Formula	Case	Theory	Remark	Log10 of the rate of crossing the barrier in s⁻¹ (from the gas at 1 Torr, per free site, 25 °C)	Log10 of the rate of crossing the barrier in s⁻¹ (from the gas at 1 Torr, per free site, 250 °C)	Log10 of the rate of crossing the barrier in s⁻¹ (from the gas at 1 Torr, per free site, 600 °C)	Log10 of the rate constant of crossing the barrier in s⁻¹ (from the adsorbed state, 25 °C)
chlorine-passivated Si(100)-2×1 surface with one chlorine atom on each dimer atom	etch step (*O)(*Si)(*SiCl)SiCl + HCl(g) → (*Si)(*SiCl)SiCl2···*OH (HCl adding across the Si-O back bond; O inserted in one of its back bonds), 1.18 nm² cell	transition-state theory on r2SCAN+rVV10	this method missed its lab check on barriers	-18.0	-9.2	-4.4	-11.6